Calculated properties

formula; symmetry; case; functional; remark; result
In3N2As; Cm; neutral N vacancy (site 4 of 4), 36-atom cell; rMS-RPBEl; -; electronic DOS in a window of about ±0.4 eV centered on the Fermi energy 0.142 states/eV per atom
tetragonal Pd3Ge; I4/mcm, tetragonal; -; LDA; -; electronic DOS in a window of about ±0.4 eV centered on the Fermi energy 0.350 states/eV per atom
monoclinic Ba2YZrO6; C2/m, monoclinic; neutral oxygen-site vacancy (V_O) (5-fold site), 30-atom host supercell; r²SCAN+D3(BJ); -; electronic DOS in a window of about ±0.4 eV centered on the Fermi energy 0.639 states/eV per atom
rhombohedral KLi6IrO6; R-3m, rhombohedral; neutral oxygen interstitial (O_i), 28-atom host supercell; OFR2; -; "electronic DOS in a window of about ±0.4 eV centered on the Fermi energy 0.264 states/eV per atom; spin polarization near E_F -68.83 %; total spin moment per cell 4 μ_B; largest single-site spin moment (m_max) 1.222 μ_B"
triclinic Ca3Cu8Ga3; P-1, triclinic; neutral copper-on-gallium antisite (Cu_Ga) (4-fold site), 28-atom host supercell; SCAN+rVV10; -; electronic DOS in a window of about ±0.4 eV centered on the Fermi energy 0.386 states/eV per atom
hexagonal YScB4; P6/mmm, hexagonal; calcium substituting for yttrium (Ca_Y), site fraction 1/9; vdW-DF3-opt2; -; electronic DOS in a window of about ±0.4 eV centered on the Fermi energy 0.312 states/eV per atom
cubic FeIrMnGa; F-43m, cubic; -; PBEsol; -; "electronic DOS in a window of about ±0.4 eV centered on the Fermi energy 0.911 states/eV per atom; spin polarization near E_F -17.08 %; largest single-site spin moment (m_max) 2.839 μ_B; MCA energy (positive for easy-axis anisotropy) 0.000 meV/atom; E_MCA/V (easy axis positive) 0.000 MJ/m³; orbital contribution to the magnetic moment of the most magnetic element 0.050 μ_B"
rhombohedral Sc4RuCu2Ga; R-3m, rhombohedral; -; HISS; -; electronic DOS in a window of about ±0.4 eV centered on the Fermi energy 0.439 states/eV per atom
Ti7CN6; C2/m; neutral Ti vacancy (site 1 of 4), 42-atom cell; r²SCAN+D3(BJ)-ATM; -; electronic DOS in a window of about ±0.4 eV centered on the Fermi energy 0.338 states/eV per atom
tetragonal Ba2SrFeO6; I4/m, tetragonal; -; PBEsol; -; "electronic DOS in a window of about ±0.4 eV centered on the Fermi energy 0.513 states/eV per atom; spin polarization near E_F -54.76 %; largest single-site spin moment (m_max) 2.278 μ_B"
SrPdAg; Imma; -; GAM; -; electronic DOS in a window of about ±0.4 eV centered on the Fermi energy 0.358 states/eV per atom
tetragonal SrLaGe4; I-4m2, tetragonal; neutral strontium-on-lanthanum antisite (Sr_La), 30-atom host supercell; r²SCAN+SOC; -; electronic DOS in a window of about ±0.4 eV centered on the Fermi energy 0.299 states/eV per atom
Pd20Te7; R-3; Se substituting for Te (12-fold site), 1 in 14; SCAN+rVV10; -; electronic DOS in a window of about ±0.4 eV centered on the Fermi energy 0.424 states/eV per atom
monoclinic ScAu4; C2/m, monoclinic; neutral scandium-site vacancy (V_Sc), 30-atom host supercell; HSE06; doubtful: the average over energy may be far from the value at the Fermi level itself, and can even change the other way; electronic DOS in a window of about ±0.4 eV centered on the Fermi energy 0.285 states/eV per atom
B2 PdAl; Pm-3m, cubic; cadmium substituting for aluminum (Cd_Al), site fraction 1/16; PBEsol; -; electronic DOS in a window of about ±0.4 eV centered on the Fermi energy 0.329 states/eV per atom
tetragonal Ag3Cu2NiSn2; P-4m2, tetragonal; cobalt substituting for nickel (Co_Ni), site fraction 1/4; PBEsol; -; electronic DOS in a window of about ±0.4 eV centered on the Fermi energy 0.396 states/eV per atom
monoclinic W2P3; C2/m, monoclinic; -; HISS; -; electronic DOS in a window of about ±0.4 eV centered on the Fermi energy 0.219 states/eV per atom
hexagonal LaNi6Ge4; P-6m2, hexagonal; -; HSE06; -; electronic DOS in a window of about ±0.4 eV centered on the Fermi energy 0.443 states/eV per atom
Ta2Nb2Mn; I4/mmm; W substituting for Ta, 1 in 10; r²SCAN+SOC; -; electronic DOS in a window of about ±0.4 eV centered on the Fermi energy 0.793 states/eV per atom
rhombohedral Co3NiO8; R-3m, rhombohedral; neutral oxygen-site vacancy (V_O) (next to 2 Co and 1 Ni), 24-atom host supercell; LDA; -; "electronic DOS in a window of about ±0.4 eV centered on the Fermi energy 0.792 states/eV per atom; spin polarization near E_F -20.09 %; total spin moment per cell 2.62 μ_B; largest single-site spin moment (m_max) 0.571 μ_B"
rhombohedral CaYSe2; R-3m, rhombohedral; phosphorus substituting for selenium (P_Se), site fraction 1/14; r²SCAN+D3(BJ); -; electronic DOS in a window of about ±0.4 eV centered on the Fermi energy 0.335 states/eV per atom
hexagonal SrAuSi; P63/mmc, hexagonal; neutral gold-site vacancy (V_Au), 24-atom host supercell; r²SCAN+SOC; -; electronic DOS in a window of about ±0.4 eV centered on the Fermi energy 0.603 states/eV per atom
orthorhombic Sr3Pd2Al9; Immm, orthorhombic; tin substituting for aluminum (Sn_Al) (4-fold site), dopant: Sn, 11.1%; HISS; -; electronic DOS in a window of about ±0.4 eV centered on the Fermi energy 0.314 states/eV per atom
orthorhombic CoPTe; Pmn21, orthorhombic; neutral tellurium-on-phosphorus antisite (Te_P), 24-atom host supercell; SG4; -; electronic DOS in a window of about ±0.4 eV centered on the Fermi energy 0.383 states/eV per atom